First-principles data

Q: What does DFT (r2SCAN) give for trigonal Mg₄Zn₄S₅Se₃ (P3m1) (remark: without LO-TO splitting)?
A: The highest zone-center phonon frequency is 401 cm⁻¹.